First-principles data

PBEsol predicts that Ta2WRu (P4/mmm) has a bulk modulus of 271 GPa.

PBEsol predicts that BiPd (P63/mmc) has an elastic constant C13 of 90.49 GPa, an elastic constant C33 of 137.8 GPa, an elastic constant C44 of 42.06 GPa, a Poisson's ratio (Hill average) of 0.386, a longitudinal speed of sound in a polycrystal of 3.445 km/s and a transverse speed of sound in a polycrystal of 1.484 km/s.